compound, case, theory, remark, result
"Sc–Sb pair (neutral atoms, isolated)", "lowest electronic state found, head-on collision, vs. center-of-mass energy", scalar-relativistic CCSD(T), not checked against measurements, minimum interatomic separation R_min in a collision at 1 eV 2.034 Å; minimum interatomic separation R_min in a collision at 3 eV 1.925 Å; minimum interatomic separation R_min in a collision at 10 eV 1.713 Å; minimum interatomic separation R_min in a collision at 30 eV 1.446 Å; minimum interatomic separation R_min in a collision at 100 eV 1.139 Å; minimum interatomic separation R_min in a collision at 300 eV 0.857 Å
monoclinic gallia, "zirconium on the gallium site, at the 4i position with 6 O nearest neighbours at 2.00 Å on average", DFT (r2SCAN), -, "nearest-neighbour distance dNN of Zr (neighbour: O), charge +1 2.03 Å; magnitude of the Zr displacement from its lattice site for defect charge +1 0.12 Å"
an isolated pair of neutral K and Pt atoms, "lowest electronic state found, spin-unrestricted", scalar-relativistic r²SCAN, -, spin-squared expectation value ⟨S²⟩ at 2.2 Å 0.75
(30-32)[1-210] symmetric tilt grain boundary in AlB2-type TiB2, -, DFT (r2SCAN), not checked against measurements, "ideal fracture energy referenced to plain, relaxed crystal surfaces 5.03 J/m^2; bulk cleavage energy on the grain boundary planes 7.77 J/m^2"